Calculated properties

Calculations on an O atom (bonded to 1 In and 2 Zn; 3.92 Å from the defect) at an O vacancy holding two H (charge +2; as one H on metal and a hydroxyl; the missing O was bonded to 2 In and 1 Ga; nearest metals Ga at 1.7 Å, In at 2.0 Å, In at 2.3 Å, In at 3.6 Å and Zn at 4.6 Å) in a-InGaZnO4 (low density, 4.75 g/cc) with DFT (r2SCAN) (remark: such values missed their lab check; a learned potential made the glass) yield a ¹⁷O QCC (C_Q) of 4.54 MHz and an electric field gradient asymmetry parameter of 0.71.
Calculations on an O atom (bonded to 1 In, 1 Ga and 1 Zn; 3.47 Å from the defect) at interstitial H (charge -1; as a hydroxyl; nearest metals Zn at 2.3 Å, Ga at 2.5 Å, Ga at 2.5 Å, Zn at 2.6 Å and Zn at 2.8 Å) in amorphous In-Ga-Zn oxide (In:Ga:Zn = 2:1:2) with LAK on r²SCAN geometries (remark: such values missed their lab check; a learned potential made the glass; metals trap two of the electrons, and in HSE06 such forms are almost never as stable as charge +1) yield a ¹⁷O QCC (C_Q) of 4.97 MHz.
With LAK on r²SCAN geometries, we obtain for an O atom (bonded to 2 In and 1 Ga; 3.87 Å from the defect) at interstitial H (charge +1; as a hydroxyl; nearest metals Zn at 2.4 Å, Zn at 2.5 Å, In at 2.5 Å, Zn at 2.5 Å and Ga at 2.6 Å) in amorphous In-Ga-Zn-O (In:Ga:Zn = 5:1:6) (remark: such values missed their lab check; a learned potential made the glass) a ¹⁷O QCC (C_Q) of 4.34 MHz.
Calculations on an O atom (bonded to 3 In and 1 Zn at 2.07 to 2.34 Å) in amorphous In-Zn mixed oxide with a molar In-to-Zn ratio of 1:1 (defect-free quenched configuration #4) with LAK on r²SCAN geometries (remark: such values missed their lab check; a learned potential made the glass) yield a ¹⁷O QCC (C_Q) of 2.31 MHz.
With LAK on r²SCAN geometries, we obtain for an O atom (bonded to 1 Ga and 2 Zn; to 1 Ga and 3 Zn without the defect; 3.82 Å from the defect) at interstitial H (charge +1; as a hydroxyl; nearest metals Zn at 2.4 Å, Ga at 2.5 Å, In at 2.6 Å, In at 2.7 Å and In at 2.7 Å) in amorphous In-Ga-Zn-O (In:Ga:Zn = 2:1:1) (remark: such values missed their lab check; a learned potential made the glass) a ¹⁷O QCC (C_Q) of 3.66 MHz.
With HSE06 on r²SCAN geometries, we obtain for an O atom (bonded to 3 Ga; 2.80 Å from the defect) at an O vacancy holding one H (charge -1; as H on metal; the missing O was bonded to 3 Ga; nearest metals Ga at 1.7 Å, Ga at 1.9 Å, Ga at 2.3 Å, Ga at 3.4 Å and Ga at 3.6 Å) in Ga2O3 in the amorphous state (remark: such values missed their lab check; a learned potential made the glass; metals trap two of the electrons, and in HSE06 such forms are almost never as stable as charge +1) a ¹⁷O QCC (C_Q) of 3.58 MHz.
Calculations on an O atom (bonded to 1 In and 2 Ga; 3.86 Å from the defect) at interstitial H (charge +1; as a hydroxyl; nearest metals Ga at 2.3 Å, Zn at 2.4 Å, Zn at 2.7 Å, Zn at 2.7 Å and Ga at 3.2 Å) in amorphous In-Ga-Zn-O (In:Ga:Zn = 1:3:2) with DFT (r2SCAN) (remark: such values missed their lab check; a learned potential made the glass) yield a ¹⁷O QCC (C_Q) of -2.70 MHz and an electric field gradient asymmetry parameter of 0.69.
With HSE06 on r²SCAN geometries, we obtain for an O atom (bonded to 3 Ga; 3.01 Å from the defect) at an O vacancy (charge +2; the missing O was bonded to 1 In and 2 Ga; nearest metals In at 2.1 Å, Ga at 2.3 Å, Ga at 2.5 Å, Ga at 2.6 Å and Ga at 3.5 Å) in amorphous In-Ga-Zn-O (In:Ga:Zn = 2:3:1) (remark: such values missed their lab check; a learned potential made the glass) a ¹⁷O QCC (C_Q) of 5.09 MHz.
With HSE06 on r²SCAN geometries, we obtain for an O atom (bonded to 1 In and 2 Ga; 2.72 Å from the defect) at interstitial H (charge -1; as H on metal; nearest metals Ga at 1.5 Å, Ga at 3.0 Å, In at 3.0 Å, Ga at 3.1 Å and Ga at 3.2 Å) in amorphous In-Ga mixed oxide with a molar In-to-Ga ratio of 3:1 (remark: such values missed their lab check; a learned potential made the glass; usually not the lowest form at this charge) a ¹⁷O QCC (C_Q) of 4.45 MHz.
Calculations on an O atom (bonded to 1 In and 3 Zn; 3.29 Å from the defect) at an O vacancy holding one H (charge -1; as H on metal; the missing O was bonded to 1 In, 1 Ga and 2 Zn; nearest metals Zn at 2.1 Å, In at 2.3 Å, Zn at 2.3 Å, Ga at 2.5 Å and Ga at 3.4 Å) in amorphous In-Ga-Zn-O (In:Ga:Zn = 1:1:2) with LAK on r²SCAN geometries (remark: such values missed their lab check; a learned potential made the glass; metals trap two of the electrons, and in HSE06 such forms are almost never as stable as charge +1; includes a lasting rearrangement of the glass; the sign means little, as η is near 1) yield a ¹⁷O QCC (C_Q) of -3.49 MHz.
With DFT (r2SCAN), we obtain for an O atom (bonded to 1 Ga and 3 Zn; 3.07 Å from the defect) at interstitial H (charge -1; as H on metal; nearest metals Zn at 1.6 Å, Zn at 1.8 Å, Zn at 2.6 Å, Ga at 2.9 Å and Zn at 3.2 Å) in amorphous Ga-Zn mixed oxide with a molar Ga-to-Zn ratio of 1:5 (remark: such values missed their lab check; a learned potential made the glass; usually not the lowest form at this charge) a ¹⁷O QCC (C_Q) of -3.04 MHz and an electric field gradient asymmetry parameter of 0.50.
Calculations on an O atom (bonded to 3 In at 2.05 to 2.21 Å) in amorphous In-Ga-Zn-O (In:Ga:Zn = 3:1:1) (defect-free quenched configuration #1) with LAK on r²SCAN geometries (remark: such values missed their lab check; a learned potential made the glass) yield a ¹⁷O QCC (C_Q) of 3.52 MHz.